Formula & Space group & System & Method & Remark & Result \\
\hline
Ni3Te2Se4 & C2/m & (010) surface, 7.3 Å film & SOGGA & - & density of states within about 0.2 eV of the Fermi level 0.569 states/eV per atom \\
Ta4Rh & No. 87 & (110)-oriented surface, slab thickness = 5.0 Å & DFT-LDA & - & density of states within about 0.2 eV of the Fermi level 1.496 states/eV per atom \\
Sr2PtSn6 & No. 164 & (0001)-oriented surface, slab thickness = 12.0 Å & r2SCAN+SOC & doubtful & density of states within about 0.2 eV of the Fermi level 0.547 states/eV per atom \\
IrInO4 & No. 109 & (110)-oriented surface, slab thickness = 7.0 Å & GGA-PBEsol & - & density of states within about 0.2 eV of the Fermi level 0.713 states/eV per atom \\
Ag2Zn8Ga & No. 12 & (100)-oriented surface, slab thickness = 6.7 Å & r2SCAN+D3(BJ)-ATM & - & density of states within about 0.2 eV of the Fermi level 0.255 states/eV per atom \\
WCoNi2Si5 & No. 156 & (11-20)-oriented surface, slab thickness = 7.5 Å & vdW-DF-cx & - & density of states within about 0.2 eV of the Fermi level 0.481 states/eV per atom \\
Hf2AlB6 & P6/mmm & (10-10) surface, 9.2 Å film & HSE & - & density of states within about 0.2 eV of the Fermi level 0.290 states/eV per atom \\
CaRuAsF & No. 129 & - & r²SCAN & - & density of states within about 0.2 eV of the Fermi level 0.227 states/eV per atom \\
Ta3Mo & No. 74 & - & HSE & - & density of states within about 0.2 eV of the Fermi level 0.832 states/eV per atom \\
Pu & Fddd & (010) surface, 4.1 Å film & HSE & - & density of states within about 0.2 eV of the Fermi level 1.207 states/eV per atom \\
CoPd2 & No. 71 & (001)-oriented surface, slab thickness = 12.1 Å & AM05 & - & density of states within about 0.2 eV of the Fermi level 1.207 states/eV per atom; spin polarisation near the Fermi level -78.98 %; largest spin moment on one atom 2.071 μB \\
Sr2Cu & I4/mcm & (101) surface, 10.3 Å film & HSEsol & - & density of states within about 0.2 eV of the Fermi level 0.705 states/eV per atom \\
SrCaPtAu & No. 216 & (110)-oriented surface, slab thickness = 5.1 Å & r²SCAN & doubtful & density of states within about 0.2 eV of the Fermi level 0.428 states/eV per atom \\
Ag8In & No. 139 & (001)-oriented surface, slab thickness = 6.2 Å & r²SCAN & doubtful & density of states within about 0.2 eV of the Fermi level 0.290 states/eV per atom \\
EuIrSn2 & No. 63 & - & r²SCAN & - & density of states within about 0.2 eV of the Fermi level 1.214 states/eV per atom; spin polarisation near the Fermi level 72.40 %; largest spin moment on one atom 6.461 μB \\
Zr4VCN4 & I4mm & (110) surface, 4.5 Å film & HSE & - & density of states within about 0.2 eV of the Fermi level 0.243 states/eV per atom; spin polarisation near the Fermi level -23.02 %; largest spin moment on one atom 1.931 μB \\
TaVN & No. 156 & (11-20)-oriented surface, slab thickness = 6.0 Å & r²SCAN & - & density of states within about 0.2 eV of the Fermi level 0.810 states/eV per atom \\
CoNiAs & No. 189 & - & HSE & - & density of states within about 0.2 eV of the Fermi level 0.299 states/eV per atom \\
VFeGa & I4mm & - & HSE03 & - & density of states within about 0.2 eV of the Fermi level 0.367 states/eV per atom; mean Fermi velocity 2.877 10⁵ m/s \\
YNi4GaAl2 & No. 166 & - & GGA-PBEsol & - & density of states within about 0.2 eV of the Fermi level 0.429 states/eV per atom \\
MoCr4 & No. 87 & (100)-oriented surface, slab thickness = 6.5 Å & MS0 & - & density of states within about 0.2 eV of the Fermi level 1.069 states/eV per atom \\
Ni6AuZn5 & No. 10 & (001)-oriented surface, slab thickness = 12.5 Å & HSE & doubtful: the cells may differ in a second way, such as a distortion that only some of them made, so their differences needn't come from the stated change & density of states within about 0.2 eV of the Fermi level 0.291 states/eV per atom \\
SrCoNi2 & No. 166 & (11-20)-oriented surface, slab thickness = 6.0 Å & mBEEF & - & density of states within about 0.2 eV of the Fermi level 0.657 states/eV per atom; spin polarisation near the Fermi level -36.27 %; largest spin moment on one atom 1.981 μB \\
Hf2ZrCoCu2Al3 & No. 38 & (010)-oriented surface, slab thickness = 22.3 Å & GGA-PBEsol & - & density of states within about 0.2 eV of the Fermi level 0.728 states/eV per atom \\